First-principles data

| Crystal | Space group | experiment | Functional | Result |
|---|---|---|---|---|
| HoTiGe | P4/nmm | - | DFT (r2SCAN) | density 7.63 g/cm³; states at Fermi level 0.38 per eV per atom |
| SrBi2W4O16 | #15 | - | r2SCAN+rVV10 | density 8.04 g/cm³; cohesive energy 6.03 eV/atom |
| FeCo3B4 | Pm | - | DFT (r2SCAN) | density 7.46 g/cm³; energy above competing phases 26 meV/atom; cohesive energy 5.71 eV/atom; states at Fermi level 0.27 per eV per atom |
| Na2NbH6 | I4/mmm | - | DFT (r2SCAN) | density 2.37 g/cm³; energy above competing phases 18 meV/atom; cohesive energy 2.73 eV/atom |
| RbSbO2 | #15 | - | DFT (r2SCAN) | density 4.71 g/cm³; energy above competing phases -37 meV/atom; cohesive energy 3.88 eV/atom |
| Cs6Ni5F16 | Cmce | - | r2SCAN+U | density 4.80 g/cm³; energy above competing phases 3 meV/atom |
| Ti3ZnN | #63 | - | DFT (r2SCAN) | density 5.48 g/cm³; energy above competing phases -25 meV/atom; cohesive energy 5.07 eV/atom; states at Fermi level 0.66 per eV per atom |
| Hg4Se3S | #31 | - | r2SCAN+rVV10 | density 7.91 g/cm³; energy above competing phases 34 meV/atom; cohesive energy 1.97 eV/atom; states at Fermi level 0.01 per eV per atom |
| Ba3Si4P6 | #11 | - | DFT (r2SCAN) | density 3.72 g/cm³; energy above competing phases -1 meV/atom; cohesive energy 4.29 eV/atom |
| yttrium nitrate | #14 | - | DFT (r2SCAN) | density 2.75 g/cm³; energy above competing phases -100 meV/atom; cohesive energy 4.42 eV/atom |
| Y2S3 | C2/m | Y2S3 (P21/m): cohesive energy 5.91 eV per atom (heats of formation); Y2S3 (δ, P21/m): density 3.87 g/cm³ | DFT (r2SCAN) | density 3.51 g/cm³; energy above competing phases 22 meV/atom; cohesive energy 5.81 eV/atom |
| Ti3Ge2 | #127 | - | DFT (r2SCAN) | density 5.99 g/cm³; energy above competing phases 46 meV/atom; cohesive energy 5.05 eV/atom; states at Fermi level 0.71 per eV per atom |